Simulation summary

We ran rev-vdW-DF2 on the reaction Ru(cod)(CO)3* → Ru(cod)(CO)2* + CO* on Ru(0001) precovered with 7.5 NH per nm² (1.59 nm² cell, cod: 1,5-cyclooctadiene) (remark: this method missed its lab check on clean surfaces' barriers; the layer has a lower arrangement that the search missed; the clean surface's value is doubtful) and found that its energy of the transition state less that on the clean surface, both relative to the gas is 0.97 eV.